Calculated properties

Q: What does DFT (r2SCAN) give for Cr2SiO5 (P-1)?
A: The shear modulus is 107 GPa and the Young's modulus is 267 GPa.